Q: What does DFT (r2SCAN) give for a Ga atom (bonded to 4 O; 3.54 Å from the defect) at an O vacancy with one H 2.6 Å away (charge -1; as H on metal; the missing O was bonded to 1 In and 2 Ga; the metals nearest to the vacant site are Ga at 1.4 Å, In at 1.9 Å, Ga at 2.1 Å, Zn at 3.1 Å and Ga at 3.4 Å) in amorphous mixed oxide of indium, gallium and zinc in the atomic proportions 1:4:1 (remark: not checked against measurements; a learned potential made the glass; metals trap two of the electrons, and in HSE06 such forms are almost never as stable as charge +1; without the cell's charged background, about 0.2 eV higher per unit of positive charge; with the core hole its sign may differ)?
A: The initial-state chemical shift of the Ga 1s binding energy from its mean in the defect-free film is -0.12 eV and the Ga 1s binding energy shift in the initial-state approximation, relative to the same atom without the defect is -0.07 eV.

Q: What does HSE06 ΔSCF on r2SCAN+rVV10 geometries give for a Si atom (bonded to 2 H and 2 Cl, and to O of the surface) of intact adsorbed SiH2Cl2 on hydroxylated (001) surface of anatase TiO2 with 4.7 terminal OH groups per nm² (adsorbed at an areal density of 0.78/nm²) (remark: not checked against measurements; the real surface's full reconstruction is left out; partly dissociated, with a bond stretched by over 18%)?
A: The Si 2p3/2 core-level shift (CLS) referenced to Si with 2 H and 2 Cl neighbors in the free SiH2Cl2 molecule is -1.08 eV.

Task: estimate the HSE06 (relaxed in HSE06) result for O interstitial in amorphous Ga-Zn-O (Ga:Zn = 1:1) (averaged over sites, E_F = CBM, ½O2 reference) (remark: a learned potential made the glass; not checked against measurements, and a related check on crystals missed).
Answer: formation energy in charge state 0 1.00 eV, formation energy in charge state -1 -0.11 eV and formation energy in charge state -2 -1.89 eV

Task: estimate the B3LYP-D4/C-PCM result for the third transition state in the aqueous cleavage of the Si-N bond of Si(NHSiH3)F2-NHSiH3 (a cluster model of silicon nitride) by H2F3⁻ (3 further explicit waters, etchant at 1 mol/L, associative path; at this point: Si-F forms and H transfer).
Answer: Si(central)–N(leaving) bond length 1.731 angstrom, magnitude of the imaginary vibrational frequency 81 1/cm, interatomic distance r(Si-F) for the developing bond 2.553 angstrom and bond angle between the attacking and departing groups 177 °

Task: estimate the HSE06 ΔSCF result for a Ga atom (bonded to 3 O at 1.78 to 1.89 Å and 1 N at 1.96 Å; bonded to the added N; 4.2 Å into the amorphous InGaZnO4 from the interface) at an O vacancy with added N (charge +4; spin moment 1 μB; 3.4 Å into the amorphous InGaZnO4 from the interface) in a stack of a-Al2O3 on a-InGaZnO4 (remark: atoms' shifts narrowly missed their lab check; one small model of the interface; the mean of any spin-split line; includes a wider rearrangement of the stack; an unsure alignment; atoms move off their sites; the defect has rebonded away from its first site).
Answer: Ga 2p core-level shift relative to the same atom in the defect-free structure 0.68 eV

Q: What does LAK give for La_Ru in an amorphous Al2O3 stack between Ru(0001) electrodes (topmost electrode plane facing the oxide at interface 1, 1 O + 9 Ru ligands, N_s = 10.5×10¹³ cm⁻²) (remark: one site in one model)?
A: The atoms-in-molecules (AIM) net charge on the lanthanum atom is 1.47 e.

Task: estimate the PBEsol on HSE06 geometries result for a N-on-P substitution complexed with an interstitial H atom in zincblende gallium(III) phosphide (charge 0, spin 1/2, about C3v symmetry, nucleus: Ga with 4 P at 2.35 to 2.36 Å, 3.7 Å from the atom with the most spin, mean of 3 alike).
Answer: Voronoi atomic spin population ρ 0.024 electrons

Q: What does DFT (r2SCAN) give for a Mo-on-Ga substitution in monoclinic gallia (Ga(tetrahedral) site, defect charge +1, total spin moment 2 μ_B)?
A: The on-site force constant of Mo along the softest direction is 17.9 eV/Å², the Mo self-force constant in the principal direction of intermediate stiffness is 26.5 eV/Å² and the on-site spring constant k_max of molybdenum in the direction of greatest stiffness is 36.5 eV/Å².

Q: What does HSE06 on r2SCAN geometries give for a Ga atom (bonded to 4 O; 3.18 Å from the defect) at an O vacancy holding one H (charge +1; as H on metal; the missing O was bonded to 1 Ga and 3 Zn; nearest metals Ga at 1.8 Å, Zn at 2.1 Å, Zn at 2.6 Å, Zn at 2.8 Å and Ga at 3.2 Å) in amorphous Ga-Zn oxide (Ga:Zn = 1:5) (remark: such values missed their lab check; a learned potential made the glass)?
A: The gallium-71 quadrupolar coupling C_Q is 19.9 MHz.

Task: estimate the DFT (r2SCAN) result for Ni solute atom at the Σ3 (111) symmetric tilt grain boundary about [1-10] in fcc Al (in the boundary plane on an Al site, 1 solute per 0.83 nm²) (remark: this method missed its lab check; may depend on the cell's size).
Answer: impurity segregation energy with respect to the substitutional position in bulk Al (negative = attractive) 0.00 eV

Q: What does transition-state theory on r2SCAN+rVV10 give for one Ne atom in amorphous Zr2Al2O7 (at one cell's bottleneck, in a ring of 2 Al, 3 Zr and 5 O atoms, centred 1.5 Å from the nearest atom of the undisturbed glass, closest contact Ne to O 2.22 Å) (remark: not checked against measurements; a learned potential made the glass; bonds of the glass change; uncertain by an order of magnitude or more; a real film may be far more permeable)?
A: The decadic logarithm of the gas permeability coefficient in mol·m⁻¹·s⁻¹·Pa⁻¹ for that cell at infinite dilution and 25 °C is -70.4, the decadic logarithm of the gas permeability coefficient in mol·m⁻¹·s⁻¹·Pa⁻¹ for that cell at infinite dilution and 200 °C is -49.6 and the decadic logarithm of the gas permeability coefficient in mol·m⁻¹·s⁻¹·Pa⁻¹ for that cell at infinite dilution and 400 °C is -39.0.

Q: What does harmonic transition-state theory on RPBE//rev-vdW-DF2 give for CF3CCHC(CF2)O* → CF2CCHC(CF2)O* + F* on Al/Cu-terminated θ-CuAl2(101)?
A: The log10 k_f(200 °C) in s⁻¹ is 9.5, the log10 k_f(300 °C) in s⁻¹ is 10.0, the log10 k_f(400 °C) in s⁻¹ is 10.4 and the log10 of the reverse rate constant in s⁻¹ at 300 °C, per site at unit coverages is -4.4.

Task: estimate the DFT (r2SCAN) result for an In atom (bonded to 6 O at 2.07 to 2.58 Å) in amorphous indium zinc oxide with an atomic In:Zn ratio of 5:1 (pristine structure from quench run 4) (remark: such values missed their lab check, which had only other elements; a learned potential made the glass).
Answer: indium-115 quadrupolar coupling C_Q 160 MHz and asymmetry parameter of the nuclear quadrupole interaction 0.67

Task: estimate the PBEsol on HSE06 geometries result for a regular As-As bond with added 2 H (charge 0; 1.2 Å into the In0.5Ga0.5As from the interface; nearest its centre are As at 1.2 Å, H at 1.4 Å and In at 2.5 Å) in a stack of Al2O3 on As-terminated In0.5Ga0.5As(001) (remark: atoms' shifts narrowly missed their lab check; one small model of the interface; the alloy is an ordered stand-in; atoms move off their sites).
Answer: defect-induced Al 2p core-level binding-energy shift without final-state effects, for an individual atom 5.6 Å from the defect centre 0.03 eV, defect-induced O 1s core-level binding-energy shift without final-state effects, for an individual atom 5.7 Å from the defect centre -0.05 eV and defect-induced In 3d core-level binding-energy shift without final-state effects, for an individual atom 5.7 Å from the defect centre 0.17 eV

Q: What does r2SCAN+rVV10 give for the etch step (*O)2SiF2 + HF(g) + HF(g) → (*O)SiF3 + *OH + HF(g) (HF breaking the Si-O back bond, with a second HF as the proton's relay; once the site has reacted with 2 HF) on bare siloxane-reconstructed α-quartz SiO2(0001) (computational cell spanning 1.44 nm² in the surface plane) (remark: not checked against measurements)?
A: The total adsorption energy of the two co-adsorbed reactants (negative for exothermic adsorption) is -0.85 eV, the E_rxn (non-interacting products minus non-interacting reactants) is -0.41 eV, the overall reaction energy at the best site identified (reactants and products both separated) is -0.61 eV and the relative energy of the adsorbed product state (separated reactants = 0) is -0.79 eV.

Q: What does optB86b-vdW on r2SCAN geometries give for Ge migration by the interstitial mechanism in RhSi [Pnma] (axes b < a < c) (remark: not checked against measurements)?
A: The migration barrier E_m (∥ [010]) is 0.96 eV, the barrier to migration parallel to the (100) plane is 1.28 eV, the barrier to long-range 3D migration is 1.88 eV, the solution energy at the highest saddle point, relative to bulk Ge is 3.74 eV, the energy of the true interstitial relative to the lowest-energy configuration, in which it occupies a host site is 0.96 eV and the direct interstitial hopping barrier (no intermediate substitutional configuration) is 0.83 eV.

Task: estimate the HSE06 + one-dimensional multiphonon theory result for C on N's site next to a vacancy of Al in wurtzite AlN [P63mc] (net spin 0 μB at charge 0 and 1 μB at charge -1, in a metastable form at charge 0) (remark: one charge is never the lowest (negative U); the same atoms are lower as another defect; a lower electronic state was found; other routes probably dominate; such values missed their lab check badly, and real capture can be far faster).
Answer: direct multiphonon hole capture cross-section at 300 K, charge state -1 4.3e-15 cm², direct multiphonon hole capture cross-section at 150 K, charge state -1 8.3e-15 cm², direct multiphonon hole capture cross-section at 450 K, charge state -1 2.9e-15 cm², hole trapping coefficient at 300 K via direct multiphonon emission, trap charge state -1 prior to capture 3.9e-08 cm³/s and E_a of the hole-capture cross-section σ_p(T) around 300 K (initial charge state q = -1) -0.02 eV

Q: What does r2SCAN+rVV10 give for a surface O atom (bonded to 4 Al; level with the adsorbate-free surface's top heavy atom) beside reacted WCl6 (split into Cl5OW (with O from the slab, on Al) and Cl (on Al)) on clean α-Al2O3(0001) (adsorbed at an areal density of 0.73/nm²) (remark: other products may be lower)?
A: The smallest bonded O–Al distance is 1.73 angstrom and the longest O–Al bond is 2.07 angstrom.

Q: What does PBEsol ΔSCF on r2SCAN geometries give for an Al-on-Ge substitution complexed with a F-on-O substitution in quartz-type germanium oxide (charge 0, atom: F with 1 Ge at 1.82 Å and 1 Al at 1.87 Å, part of the defect) (remark: such values missed their lab check, which had only other elements)?
A: The F 1s core-level shift with respect to F_O in the +1 charge state is -0.58 eV.

Q: What does PBEsol on r2SCAN geometries give for Sc migration by the vacancy mechanism in Ta2AlC [P63/mmc] (starting from Sc on Al's site and a vacancy of Al, whose lowest pair has Sc moved to Ta's site) (remark: the same calculation in r2SCAN missed its lab check)?
A: The activation energy of diffusion at a fixed vacancy concentration is 1.00 eV.

Q: What does r2SCAN with a full core hole give for an O atom (neighbours In at 2.06 Å (which has 6 O), In at 2.06 Å (5 O), In at 2.20 Å (6 O)) in amorphous mixed oxide of indium, gallium and zinc in the atomic proportions 4:1:1 (pristine structure from quench run 5, 1 eV line broadening, absolute energy scale set by the measured peak of ZnO) (remark: not checked against measurements; a learned potential made the glass)?
A: The cross section at the 1st of 2 maxima in the O K-edge NEXAFS spectrum is 1.05 Mb and the O K-edge absorption cross section at the 2nd of 2 peaks is 0.91 Mb.

Q: What does r2SCAN+rVV10 give for the reaction Si-H + H2 → Si-H + H2 of one molecule with one Si-H bond in amorphous hydrogenated silicon-rich nitride (SiN:H) with 13 atomic percent hydrogen (simulation cell Si52N56H16) (at one 1.48 Å bond picked as typical, with the attacked Si bonded to 1 H and 3 N, and the leaving H to 1 Si, with the molecule beside it, before it reacts) (remark: the glass is a bond-switching model)?
A: The Si–H distance for the scissile bond (attacked to departing atom) is 1.48 angstrom, the separation between the Si under attack and the incoming molecule's attacking H is 3.94 angstrom, the distance between the molecule's attacking and transferred hydrogen atoms is 0.75 angstrom and the interatomic distance from the departing H to the transferring H is 2.55 angstrom.

Task: estimate the DFT (r2SCAN) result for cubic SrTiO3 (Pm-3m) with Sb on 6.25% of the Ti sites (1.0×10²¹ cm⁻³) (periodic array of neutral dopants, at the undoped r2SCAN lattice, no spin-orbit coupling) (remark: not checked against measurements; forms that distort the whole host were lower).
Answer: impurity potential seen by electrons 0.09 eV from E_C at a crystal momentum transfer of 0.80 Å⁻¹ (rms matrix element × V_cell) 41 eV Å³

Task: estimate the r2SCAN ΔSCF on r2SCAN+rVV10 geometries result for an N atom (in C6H18N3Zr; bonded to 2 C and Zr) of the adsorbed product of the step Zr(NMe2)4 → Zr(NMe2)3* + NMe2* on clean TiN(100) surface (adsorbed at an areal density of 0.86/nm²) (remark: not checked against measurements; the program warned about the relaxation's electronic state; the product may have lower forms; the hole is probably overscreened in this small cell).
Answer: N 1s XPS chemical shift vs. N bonded to 2 C and Zr in gas-phase Zr[N(CH3)2]4 (adsorbate-free surface work function added) -1.14 eV and final-state (screening) part of the N 1s shift (relative to N bonded to 2 C and Zr in gaseous Zr(NMe2)4, after adding the adsorbate-free surface's work function) -1.75 eV